First-principles data

[r2SCAN+rVV10] WO3 in non-crystalline form, reaction W-O + H2O → W-OH + H-O of one molecule with one W-O bond, reacted state of a reactive W–O bond of 1.84 Å, one chosen for a low product, attacked W bound to 4 O, leaving O bound to 2 W, angle 122° to the bond (remark: a learned potential made the glass; its cells are open ones, with large voids): leaving-group distance d(W–O_lg) at the attacked W = 3.69 Å, separation between the W under attack and the incoming molecule's O = 1.79 Å, separation of the migrating hydrogen from the molecule-derived oxygen = 4.08 Å, distance d(O–H) between the leaving and transferred atoms = 0.98 Å